Calculated properties

Crystal; System; Functional; Remark; Vertical photoionization energy for hole emission from charge state +2 [eV]
anatase (TiO2); iron replacing titanium, total magnetic moment 4 μB for q = +2 and 3 μB for q = +1; DD-r2SCAN; "the same atoms are lower as another defect; the spin is unsure; the host also self-traps holes; such values missed their lab check"; 2.16